Computed values

LuHAt₂ in P6₃/mmc, No. 194, 2 GPa by optB88-vdW => computed band gap 2.4 eV
CdZr₂N in R3m, No. 160 by r²SCAN => basal-plane ρλ 14.42 10⁻¹⁶ Ω m², c-axis resistivity–mean free path product 23.43 10⁻¹⁶ Ω m²
Na₂YBiTe₄ in P2/m, No. 10, biaxially strained by +2% in the (100) plane, cell otherwise fixed by WC => computed Eg (direct) 1.381 eV
SrGe₂Bi in P4/mmm, No. 123 by HSE (remark: without LO-TO splitting) => highest optical phonon frequency at Γ 161 1/cm